Calculated properties

[r²SCAN] Th substituting for Ir at the Σ5 (210)[001] symmetric tilt grain boundary in fcc Ir, one Th atom per 0.17 nm² of boundary, pulled along its normal at 0 K with the lateral lattice held, 30-site bicrystal 3.9 Å across at its narrowest with boundaries 13 Å apart (remark: not checked against measurements; usually a few % past an instability): theoretical strength σ_th (maximum normal stress in tension) = 23.6 GPa
[rev-vdW-DF2//r2SCAN+rVV10] amorphous HfO2 with 6.7 OH per nm², reaction O-H* + SiMe(NMe2)3 → O-SiMe(NMe2)2* + HNMe2 (SiMe(NMe2)3 = tris(dimethylamino)(methyl)silane), 1.19 nm² cell (remark: not checked against measurements; one patch of a glass that a learned potential made): ΔE_r for forming the adsorbed products from the non-interacting reactants = -1.41 eV, net reaction energy with reactants and products at infinite separation = -0.91 eV, reaction energy from the separated reactants to the separated products, with the surface annealed = -1.03 eV, ΔE_des (gaseous product) = 0.50 eV